DFT results

A substitutional titanium impurity at the magnesium site in normal spinel magnesium aluminum oxide was studied in r2SCAN, where its Bader charge on Ti for defect charge state q = +2 equals 2.29 e, its Bader charge on Ti for defect charge state q = +1 equals 1.99 e and its Bader charge on Ti for defect charge state q = 0 equals 1.53 e.